Computed values

Task: estimate the PBE0-D3(BJ)//ωB97X-D3(BJ) result for the process MnF(g) + e⁻ → Mn⁺(g) + F(g) + 2e⁻ (remark: not checked against measurements).
Answer: 0 K thermochemical limit for the reaction 11.86 eV